{"formula": "rutile tin(IV) oxide", "sg": "P4_2/mnm, No. 136", "case": "Al_Sn center, in its lowest form at each charge", "xc": "HSEsol", "remark": "the supercell may bias an open shell's anisotropy; not checked against measurements", "linear strain dependence of the formation energy under in-plane biaxial tension on (001), defect charge +1, Fermi level pinned at the valence band edge [meV/%]": 69, "strain derivative of the defect formation energy for uniaxial stress along [100] (tensile strain positive), charge state +1, EF at the VBM, minimum over defect orientations [meV/%]": 10, "maximum strain derivative of the defect formation energy over orientations, uniaxial tension along [100], charge state +1, Fermi level at the VBM [meV/%]": 18}
{"formula": "zincblende Ge0.5Si0.5", "sg": "F-43m, No. 216", "case": "germanium vacancies, ordered model, charge +2", "xc": "HSE06", "remark": "from a small supercell, whose images affect the defect strongly; a lower structure may have been missed; this charge state may not be the stable one", "distance from the vacancy site to its 4 nearest Si neighbors [Å]": 2.47}
{"formula": "*HfH → *Hf + *H on the mixed Hf/N-terminated HfN(100) surface", "xc": "RPBE//rev-vdW-DF2", "remark": "the program warned about an electronic state", "forward activation barrier from the adsorbed reactant [eV]": 0.94}
{"formula": "atomic F adsorbed on bare amorphous InGaZnO4", "case": "coverage 0.86 per nm²", "xc": "r2SCAN+rVV10", "remark": "one small patch, and a learned potential made the glass", "adsorbate net charge from Bader analysis [e]": -0.77, "change in vacuum level on adsorption [eV]": -0.03, "magnitude of the net Hirshfeld spin moment on the adsorbate [Bohr magnetons]": 0.00}
{"formula": "monoclinic hafnium(IV) oxide", "sg": "P2_1/c, No. 14", "case": "F_O-N_O, charge -1, spin 1/2, on the O site with 4 Hf at a mean 2.20 Å and the O site with 3 Hf at a mean 2.08 Å, about C1 symmetry, nucleus: O with 4 Hf at 2.12 to 2.29 Å, 2.13 Å from the atom with the most spin", "xc": "HSE06", "¹⁷O HFC principal value Aii (lowest in magnitude) [MHz]": 2.49, "¹⁷O A-tensor eigenvalue of intermediate magnitude [MHz]": 3.83, "¹⁷O A-tensor eigenvalue of largest magnitude [MHz]": -17.8, "core contribution to the ¹⁷O Fermi contact term [MHz]": 4.04}
{"formula": "elementary step cyclo[C(CC)CHCHC(CH)CHCH]* + O* -> cyclo[C(C)CHCHC(CC)CHCH]* + OH* on the Ru(0001) surface", "xc": "r2SCAN+rVV10//rev-vdW-DF2", "remark": "the same calculation in rev-vdW-DF2 missed its lab check", "reaction barrier referenced to the separately adsorbed reactants [eV]": 1.66}
{"formula": "the gas-phase reaction Hf(CH3O)(MeCp)2(CH3) + Si(OH)(NH2)3 → Hf(OSi(NH2)3)(CH3O)(MeCp)(CH3) + MeCpH", "case": "second reactant: a molecular model of a silanol on nitride; surface modeled: silicon nitride; MeCpH: 1-methylcyclopentadiene", "xc": "PBE0-D3(BJ)//ωB97X-D3(BJ)", "remark": "not checked against measurements", "ΔH_rxn at 298 K [kJ mol⁻¹]": -21.7}
{"formula": "a-SiO2 with a surface OH coverage of 4.1 per nm²", "case": "reaction O-H* + AlMe3 → O-AlMe2* + CH4 (AlMe3 = trimethylaluminium) at a full inhibitor layer of acetic acid (bound by AcOH + OH* → C2H3O2* + H2O; 3.4 per nm²), 1.45 nm² cell, gas at 10 Pa", "xc": "transition-state theory on r2SCAN+rVV10", "remark": "not checked against measurements; one patch of a glass that a learned potential made; the slab has a lower form; with estimated vibrations", "log10(net TOF / s⁻¹) at 150 °C, without competing reactions": 0.6, "log10(net TOF / s⁻¹) at 250 °C, without competing reactions": 0.5, "log10(net TOF / s⁻¹) at 350 °C, without competing reactions": 0.2}